AlFePRu (Pmm2), periodic 1/1 multilayer / PBEsol / mean distance from Al to its 8 nearest neighbours 2.537 Å